Calculated properties

crystal & space group & functional & mean distance from the Hf site to its 4 nearest neighbours [Å] \\
\hline
MgHfO$_3$ & C2/m & PBE & 1.962 \\
SnHfSiO$_6$ & P2 & LDA & 1.918 \\